Simulation summary

## gas-phase decomposition of the GeF$_{3}$(NH$_{2}$)⁻ anion to NH$_{2}$⁻ and neutral GeF$_{3}$
ωB97M-V//ωB97X-D3(BJ) results
remark: not checked against measurements
dissociation energy at 0 K: 3.93 eV

## gas-phase dissociation TiCp⁻ → Ti⁻ + Cp
ωB97M-V//ωB97X-D3(BJ) results
remark: not checked against measurements; unsure, as CCSD(T) disagrees; a ground state's spin is unsure
dissociation energy at 0 K: 3.86 eV

## gas-phase dissociation In(allyl)2⁺ → In(allyl)⁺ + allyl
ωB97M-V//ωB97X-D3(BJ) results
remark: not checked against measurements
dissociation energy at 0 K: 1.23 eV

## gas-phase dissociation Ta(iPr)F4⁺ → TaF4 + iPr⁺
ωB97M-V//ωB97X-D3(BJ) results
remark: not checked against measurements
dissociation energy at 0 K: 0.95 eV

## gas-phase decomposition of the TaO(NH$_{2}$)$_{3}$⁻ anion to NH$_{2}$⁻ and neutral TaO(NH$_{2}$)$_{2}$
ωB97M-V//ωB97X-D3(BJ) results
remark: not checked against measurements; the ion is at best metastable; a dipole-bound anion wouldn't show in this basis
dissociation energy at 0 K: 3.48 eV

## loss of S⁻ from gaseous PtS$_{2}$⁻ to give PtS
ωB97M-V//ωB97X-D3(BJ) results
remark: not checked against measurements; spin-contaminated
dissociation energy at 0 K: 4.29 eV

## gas-phase dissociation AlH(OSiMe3)⁺ (rearranged) → AlH + OSiMe3⁺ (rearranged)
ωB97M-V//ωB97X-D3(BJ) results
remark: not checked against measurements
dissociation energy at 0 K: 3.73 eV

## the gas-phase dissociation InMe2(NSi2H6)⁺ → InMe2 + NSi2H6⁺ (rearranged)
ωB97M-V//ωB97X-D3(BJ) results
remark: not checked against measurements
dissociation energy at 0 K: 1.21 eV

## removal of one neutral oxygen atom from gaseous WOF$_{2}$⁻ to leave WF$_{2}$⁻
ωB97M-V//ωB97X-D3(BJ) results
remark: not checked against measurements; a ground state's spin is unsure
dissociation energy at 0 K: 7.79 eV

## gas-phase dissociation Ru(CO)3(NMe3)⁺ → Ru(CO)2(NMe3)⁺ (rearranged) + CO
ωB97M-V//ωB97X-D3(BJ) results
remark: not checked against measurements; far from the other functionals
dissociation energy at 0 K: 1.28 eV

## the gas-phase dissociation TiCl2Br2⁺ → TiClBr2 + Cl⁺
ωB97M-V//ωB97X-D3(BJ) results
remark: not checked against measurements
dissociation energy at 0 K: 6.15 eV

## gas-phase dissociation Zr(NMe2)2(OH)⁺ → Zr(NMe2)2⁺ + OH
ωB97M-V//ωB97X-D3(BJ) results
remark: not checked against measurements
dissociation energy at 0 K: 5.59 eV

## the gas-phase dissociation AlMe3(AsH3)⁺ → AlMe2(AsH3) + CH3⁺
ωB97M-V//ωB97X-D3(BJ) results
remark: not checked against measurements
dissociation energy at 0 K: 5.18 eV

## gas-phase dissociation GeH2(tBu)⁺ → GeH(tBu)⁺ + H
ωB97M-V//ωB97X-D3(BJ) results
remark: not checked against measurements
dissociation energy at 0 K: 3.17 eV

## gas-phase dissociation In(hfac)⁺ → In⁺ + hfac, hfac: hexafluoroacetylacetonato
ωB97M-V//ωB97X-D3(BJ) results
remark: not checked against measurements
dissociation energy at 0 K: 1.10 eV

## removal of one neutral bromine atom from gaseous InFBr⁻ to leave InF⁻
ωB97M-V//ωB97X-D3(BJ) results
remark: not checked against measurements
dissociation energy at 0 K: 4.26 eV

## gas-phase dissociation SnCl(OMe)⁻ → Sn(OMe)⁻ + Cl
ωB97M-V//ωB97X-D3(BJ) results
remark: not checked against measurements
dissociation energy at 0 K: 4.38 eV

## gas-phase decomposition of the Y(SH)$_{3}$⁻ anion to SH⁻ and neutral Y(SH)$_{2}$
ωB97M-V//ωB97X-D3(BJ) results
remark: not checked against measurements
dissociation energy at 0 K: 3.13 eV

## dissociation of gas-phase CClI$_{2}$⁺ into CI$_{2}$⁺ and Cl
ωB97M-V//ωB97X-D3(BJ) results
remark: not checked against measurements
dissociation energy at 0 K: 3.72 eV

## gas-phase dissociation SnMe3(CH2Ph)⁻ → SnMe2(CH2Ph) + CH3⁻
ωB97M-V//ωB97X-D3(BJ) results
remark: not checked against measurements; the ion is at best metastable
dissociation energy at 0 K: 2.45 eV

## gas-phase dissociation Ru(allyl)2(cod)⁻ (rearranged) → Ru(allyl)2⁻ + cod, cod: 1,5-cyclooctadiene
ωB97M-V//ωB97X-D3(BJ) results
remark: not checked against measurements; the ion is at best metastable
dissociation energy at 0 K: 1.16 eV

## gas-phase dissociation InMe(OH)2⁺ → In(OH)2 + CH3⁺
ωB97M-V//ωB97X-D3(BJ) results
remark: not checked against measurements
dissociation energy at 0 K: 2.89 eV

## the gas-phase dissociation SeH(OiPr)⁺ → SeH⁺ + OiPr
ωB97M-V//ωB97X-D3(BJ) results
remark: not checked against measurements; the ion is at best metastable
dissociation energy at 0 K: 3.53 eV

## dissociation of gas-phase CrOCl⁺ into CrCl⁺ and O
ωB97M-V//ωB97X-D3(BJ) results
remark: not checked against measurements; unsure, as CCSD(T) disagrees; a ground state's spin is unsure
dissociation energy at 0 K: 3.55 eV

## loss of Cl⁻ from gaseous TiCl$_{3}$⁻ to give TiCl$_{2}$
ωB97M-V//ωB97X-D3(BJ) results
remark: not checked against measurements
dissociation energy at 0 K: 2.98 eV

## the gas-phase dissociation InCl3(CO)⁻ → InCl3⁻ + CO
ωB97M-V//ωB97X-D3(BJ) results
remark: not checked against measurements; the ion is at best metastable
dissociation energy at 0 K: -0.11 eV

## gas-phase decomposition of the Ru(CO)$_{3}$(PF$_{3}$)⁻ anion to PF$_{3}$⁻ and neutral Ru(CO)$_{3}$
ωB97M-V//ωB97X-D3(BJ) results
remark: not checked against measurements
dissociation energy at 0 K: 4.04 eV

## the gas-phase dissociation OsO⁺ → Os⁺ + O
ωB97M-V//ωB97X-D3(BJ) results
remark: not checked against measurements; a ground state's spin is unsure
dissociation energy at 0 K: 4.32 eV

## gas-phase dissociation Hthd⁺ → (CH3)3CC(OH)CHCO + tBu⁺, parent molecule: 2,2,6,6-tetramethyl-3,5-heptanedione (enol)
ωB97M-V//ωB97X-D3(BJ) results
remark: not checked against measurements
dissociation energy at 0 K: 1.88 eV

## the gas-phase dissociation SeCl(SMe)⁺ → Se(SMe) + Cl⁺
ωB97M-V//ωB97X-D3(BJ) results
remark: not checked against measurements
dissociation energy at 0 K: 6.77 eV

## gas-phase dissociation CuF(dmap)⁺ → CuF + dmap⁺ (rearranged), dmap: 1-dimethylamino-2-propoxo
ωB97M-V//ωB97X-D3(BJ) results
remark: not checked against measurements; a ground state's spin is unsure; the ion is at best metastable
dissociation energy at 0 K: -0.45 eV

## gas-phase dissociation PH2Et⁺ → PHEt + H⁺
ωB97M-V//ωB97X-D3(BJ) results
remark: not checked against measurements
dissociation energy at 0 K: 8.10 eV